formula, symmetry, case, functional, result
LaNiCm2O6, P-1, -, r2SCAN meta-GGA, largest atomic moment 6.24 μB; magnetisation 0.00 T; lead of parallel spins over the best other order -38 meV per magnetic atom
cristobalite-type BPO4, I-4, gap: HSE06, the Bethe-Salpeter equation (on r2SCAN's bands), binding energy of the lowest singlet exciton by the Bethe-Salpeter equation 1.386 eV; height of the first bright exciton above the lowest singlet 676 meV; height of the lowest singlet exciton above the lowest triplet 457.4 meV
Li₂CrCl₄, Cmmm, -, DFT (PBE), calculated band gap 0.51 eV
Ta₂Nb₂B₃C, Cmcm, -, DFT (PBE), formation energy -0.74 eV per atom
Ti3Ru2RhAs3, Amm2, -, r2SCAN meta-GGA, volume 14.9 Å³ per atom
In₂Mo₃O₁₂, C2, -, DFT (PBE), volume 22.3 Å³ per atom
Cu₂BeSiSe₄, I4̄2m, -, HSE06 hybrid DFT, calculated least direct gap 1.75 eV
K₂Os₃O₈, C2/m, -, r2SCAN+rVV10, net magnetic moment 0.00 μB per atom
CaPd3Ti4O12, Im-3, -, r2SCAN meta-GGA, net magnetic moment 0.00 μB per atom
PbBr₂, P6̄2m, -, r2SCAN meta-GGA, net magnetic moment 0.00 μB per atom
K3Mn2O8, R-3m, -, r2SCAN+U, formation energy -1.55 eV per atom
MgCrO₄, Cmcm, -, HSE06 hybrid DFT, calculated band gap 3.78 eV
LiCuCoF₆, Pc, -, r2SCAN+U, formation energy -2.19 eV per atom
ZnZrF₆, R3̄, -, r2SCAN+U, net magnetic moment 0.00 μB per atom
(C₂H₆O)₂(Br₂), C2, -, r2SCAN+D4, density 1.97 g/cm³; energy above competing phases 144 meV/atom
CsCr₂F₅, Cmmm, -, r2SCAN+U, volume 15.6 Å³ per atom
RbCoO2, P4/nmm, -, HSE06 hybrid DFT, calculated least direct gap 3.36 eV
BaCu₂Si₂, P4/nmm, -, r2SCAN meta-GGA, formation energy -0.23 eV per atom
Cs₂NaYF₆, Fm3̄m, -, DFT (PBE), shear modulus 16.1 GPa; Young's modulus 41 GPa
TlCu₃S₈, R3̄, -, r2SCAN+rVV10, formation energy -0.18 eV per atom
Li3La3HgTl2, P-62m, -, r2SCAN meta-GGA, net magnetic moment 0.18 μB per atom
RbTi₂O₃N, P1̄, -, r2SCAN+rVV10, shear modulus 39 GPa; Young's modulus 102 GPa
EuTa₂O₆, P4/mmm, -, DFT (PBE), density 8.06 g/cm³; energy above competing phases -24 meV/atom; cohesive energy 7.10 eV/atom; states at Fermi level 0.41 per eV per atom
SrCaSiO₄, P2₁/c, -, r2SCAN meta-GGA, net magnetic moment 0.00 μB per atom
Pd₂Sb, P6̄2m, -, r2SCAN meta-GGA, volume 17.4 Å³ per atom
ZrTaIr₂, Cmcm, -, DFT (PBE), net magnetic moment 0.00 μB per atom
RbSnIO₆, P6₃22, -, r2SCAN+rVV10, volume 16.8 Å³ per atom
BaAlSi, P-6m2, -, DFT (PBE), formation energy -0.40 eV per atom
LiB₄CN₃, Cmcm, -, r2SCAN meta-GGA, density 2.02 g/cm³; energy above competing phases 67 meV/atom; cohesive energy 6.37 eV/atom
CuAu3, Pm-3m, -, r2SCAN meta-GGA, shear modulus 28 GPa; Young's modulus 79 GPa
LiYMg₂, Fm3̄m, -, r2SCAN meta-GGA, formation energy 0.02 eV per atom
Cu₂MnTe₂, C2/m, -, r2SCAN+rVV10, density 6.22 g/cm³; energy above competing phases 33 meV/atom; cohesive energy 3.58 eV/atom